Computed values

Within MACE-MPA-0 (machine-learned potential), CsScNb2O7 (P4/mmm) is found to have a ΔE<sub>f</sub> of -2.6 eV/atom.
Within DFT-PBE, V<sub>9</sub>Cr<sub>3</sub>B<sub>8</sub> (P2/m) is found to have a ΔE<sub>f</sub> of -0.7 eV/atom.